Computed values

diamond cubic Si (Fd-3m), Au on Si's site next to Se on Si's site by DFT-HSE06 (remark: another spin is within 0.1 eV) => magnetic moment (q = +1) 2 μB
baddeleyite (O2Zr), Mg_Zr–Hf_Zr center by DFT-HSE06 (remark: the host may rearrange around Hf_Zr–Mg_Zr(+1)) => magnetic moment (q = +1) 1 μB
HfO4Zr (Pc), La_Hf–F_O center, ordered alloy by DFT-HSE06 => magnetic moment (q = +1) 1 μB, magnetic moment (q = 0) 0 μB, magnetic moment (q = -1) 1 μB, magnetic moment (q = -2) 0 μB
c-In2O3, Sn_In–F_O center by DFT-HSE06 => magnetic moment (q = +2) 0 μB
diamond-cubic Ge (Fd-3m), B on Ge's site next to Si on Ge's site by DFT-HSE06 => magnetic moment (q = -1) 0 μB
HfO4Si (I41/amd), point defect P_Si by DFT-HSE06 (remark: some electrons of P_Si(-3) may be the host's own) => magnetic moment (q = -3) 0 μB
β-Ga2O3 (C2/m), Be on Ga's site next to interstitial Ga by DFT-HSE06 (remark: Be_Ga–Ga_i(+2) has rearranged away from the named sites) => magnetic moment (q = +2) 0 μB
zinc-blende InP (F-43m), Zn_In–Be_In center by DFT-HSE06 (remark: the host may rearrange around Be_In–Zn_In(0)) => magnetic moment (q = 0) 0 μB
alpha-Al2O3 (R-3c), C on Al's site next to C on O's site by DFT-HSE06 (remark: the host may rearrange around C_Al–C_O(+4); a level of C_Al–C_O may be missing) => magnetic moment (q = +4) 1 μB
zinc-blende CSi, H_i–O_C center by DFT-HSE06 => magnetic moment (q = +3) 0 μB, magnetic moment (q = +1) 0 μB
zinc-blende AsGa (F-43m), point defect V_Ga by DFT-HSE06 (remark: v_Ga can rearrange into a lower defect) => magnetic moment (q = -1) 2 μB, magnetic moment (q = -2) 1 μB, magnetic moment (q = -3) 0 μB
wurtzite ZnO (P63mc), Si on Zn's site next to Sn on Zn's site by DFT-HSE06 => magnetic moment (q = +2) 0 μB